When an ordered monolayer of the aminosilane C16H37NSi (O-H* + R-SiMe2(NMe2) → O-SiMe2R* + HNMe2, R = dodecyl) on β-Si3N4(0001) with 6.0 OH and 6.0 NH per nm² (2 molecules per nm², 1 per cell) is calculated with rev-vdW-DF2 (remark: this kind of calculation missed its lab check), the SAM thickness (uncoated surface's top atom to molecules' top atom, H atoms excluded) is 7.9 Å.

We ran r2SCAN+rVV10 on polar orthorhombic (Pca21) HfO2 with C on 6.25% of the cation sites (stress-free, one quasi-random Hf30C2O64 cell) (remark: not checked against measurements) and found that its lattice parameter a is 5.225 Å, its b-axis lattice parameter is 5.029 Å and its lattice parameter c is 5.045 Å.

When ZrO2 (polar orthorhombic, No. 29) doped with Y and Ta on 3.12% and 3.12% of the cation sites respectively (zero stress, single Zr30YTaO64 SQS cell, homogeneous polarization switching with polar and spacer layers interchanged) is calculated with r2SCAN+rVV10 (remark: the band's highest image may be no saddle; another path to the same state is lower), the saddle-point volume per cation site is 36.91 Å^3 and the calculated band gap (at the transition state) is 4.73 eV.

We ran r2SCAN+rVV10 on a free-standing (001) slab of monoclinic (P21/c) Hf0.5Zr0.5O2 with 6 cation layers (layered Hf/Zr ordering, 1 adsorbed NH3 per face, 27 Å² surface cell) (remark: not checked against measurements; sensitive to the arrangement of H) and found that its cation layer 1–2 spacing change vs. bulk (layer 1 on the higher-E_vac side) is 0.5 %, its cation layer 2–3 spacing change vs. bulk (layer 1 on the higher-E_vac side) is 0.3 %, its cation layer 3–4 spacing change vs. bulk (layer 1 on the higher-E_vac side) is 0.4 %, its cation layer 4–5 spacing change vs. bulk (layer 1 on the higher-E_vac side) is 0.3 % and its cation layer 5–6 spacing change vs. bulk (layer 1 on the higher-E_vac side) is 0.4 %.

When the reaction Rh(CH2CHCH2)3(g) + 51/2 O3(g) → Rh(s) + 9 CO2(g) + 51/2 O2(g) + 15/2 H2O(g) is calculated with ωB97M-V with measured sublimation enthalpies (remark: this method missed its lab check), the ΔH(298 K) of reaction is -105.61 eV.

When polar orthorhombic (Pca21) HfO2 with Si on 6.25% of the cation sites ((111) film at +2% biaxial strain, one quasi-random Hf30Si2O64 cell, single domain, axis 1 the long one and 3 along the polarization as counted from fluorite) is calculated with PBEsol (remark: not checked against measurements; the polar phase is strongly distorted), the elastic tensor component C11 is 225 GPa, the elastic tensor component C22 is 337 GPa, the elastic tensor component C33 is 339 GPa, the elastic tensor component C23 is 111 GPa, the elastic tensor component C13 is 51 GPa and the elastic tensor component C12 is 90 GPa.

We ran rev-vdW-DF2//r2SCAN+rVV10 on the reaction C6H9* + H2O → hexyne + OH* at a full inhibitor layer of 3-hexyne (bound by hexyne → C6H9* + ½ H2; 3.2 per nm²) on clean Ru(0001) surface (supercell area of 1.57 nm²) (remark: r2SCAN+rVV10 missed its lab check on layers' densities and losses; a higher saddle may lie on the way) and found that its activation barrier from the adsorbed state is 0.86 eV and its transition-state energy relative to the separated reactants is 0.64 eV.

We ran PBEsol (partly with r2SCAN force constants) + T-matrix and Boltzmann transport on a substitutional oxygen dopant in diamond cubic Si (space group Fd-3m) (charge state 0, off-center O resembling a vacancy-interstitial pair, defect density 1e20 cm⁻³) (remark: the same calculation in r2SCAN missed its lab check; from a small supercell, whose images affect the defect strongly) and found that its loss of lattice thermal conductivity (LTC) at room temperature is 69 % and its additional thermal resistivity at room temperature is 17 m K/kW.

When PdBi (space group P63/mmc) (monocrystalline, zero surface specularity, mean over crystallographic orientations) is calculated with r2SCAN + a Boltzmann size-effect model (remark: not checked against measurements; its bulk resistivity comes from a calculation that missed its lab check), the thin-film resistivity at 295 K and 5 nm thickness is 21.4 μΩ·cm, the thin-film resistivity at 295 K and 10 nm thickness is 16.4 μΩ·cm, the thin-film resistivity at 295 K and 20 nm thickness is 13.7 μΩ·cm and the thin-film resistivity at 295 K and 50 nm thickness is 12.2 μΩ·cm.

When solid C12H32N4Si (SMILES CC(C)N[Si](NC(C)C)(NC(C)C)NC(C)C) (molecular crystal, space group C2, 1 formula unit per primitive cell) is calculated with r2SCAN-D4//rev-vdW-DF2 (remark: the same calculation in rev-vdW-DF2 missed its lab check on differences between like compounds; melting and decomposition are ignored), the log₁₀[p_vap(25 °C)/Pa] is -2.0, the log₁₀[p_vap(75 °C)/Pa] is 1.0, the log₁₀[p_vap(125 °C)/Pa] is 3.2, the log₁₀[p_vap(175 °C)/Pa] is 4.8 and the sublimation point at 1 Torr is 373 K.

When the reaction RuH(PF3)4* → Ru(PF3)4* + H* on Ru/Si-terminated CsCl-type RuSi(110) is calculated with rev-vdW-DF2 (remark: this method puts whole depositions too far uphill), the reaction energy with each species adsorbed separately is -0.63 eV.

When Si3H8* + Cl* → SiH3SiH2SiH2* + HCl* on the Si-terminated PtSi(011) surface (b < a < c) is calculated with optB88-vdW//rev-vdW-DF2 (remark: not checked against measurements), the reaction energy with each species adsorbed separately is 0.62 eV.